Computed values

We ran SCAN+rVV10 on the (10-10) face of KCrS2 [No. 164] (6.2 Å thick film) and found that its ionization potential is 4.69 eV.
When the (110) face of CaGaI3 [No. 12] (19.4 Å thick film) is calculated with PBEsol, the ionization potential is 5.75 eV.
We ran LDA on a 2D sheet of Hf2ZrS4Se2 [No. 5] (3L) and found that its ionization potential is 6.22 eV.
We ran LDA on a 2D sheet of HfS2Cl2 [No. 12] (2L) and found that its ionization potential is 6.30 eV.
We ran r2SCAN+SOC on the (001) face of K2UO4 [No. 139] (6.6 Å thick film) and found that its ionization potential is 3.55 eV.
When the (010) face of InAl2Sb3 [No. 44] (13.3 Å thick film) is calculated with r2SCAN, the ionization potential is 4.94 eV.
We ran r2SCAN+D4 on the (001) face of Cd3O2Cl2 [No. 14] (8.9 Å thick film) and found that its ionization potential is 6.66 eV.
We ran HLE17 on the (010) face of GaAlBAs3 [No. 8] (9.4 Å thick film) and found that its ionization potential is 6.33 eV.
When the (10-10) face of CdHgS2 [No. 166] (5.9 Å thick film) is calculated with PBEsol+D3(BJ), the ionization potential is 4.47 eV.
When the (11-20) face of TlMnVCl6 [No. 149] (12.6 Å thick film) is calculated with HSE06, the ionization potential is 7.55 eV.
We ran r2SCAN+D3(BJ) on the (001) surface of VTaO4 [P21/c] (7.5 Å film) and found that its ionization potential is 4.71 eV.
When the (110) surface of Cs2AgGaCl6 [Fm-3m] (10.8 Å film) is calculated with LDA, the ionization potential is 6.65 eV.
We ran r2SCAN on the (010) face of Bi3SbTe6 [No. 11] (8.6 Å thick film) and found that its ionization potential is 5.16 eV.
We ran TM on the (100) surface of AgTl3Te2 [P21/c] (9.9 Å film) and found that its ionization potential is 4.43 eV.
We ran LDA on a 2D sheet of Ga3SeS2 (remark: doubtful) and found that its ionization potential is 6.09 eV.
We ran PBEsol on the (100) face of Hg2ZnSTe2 [No. 119] (4.3 Å thick film) and found that its ionization potential is 5.07 eV.